## ordered Hf0.5Zr0.5BiBr, 2D sheet
MACE-MPA-0 (machine-learned potential) results
formation energy from the elements: -0.64 eV/atom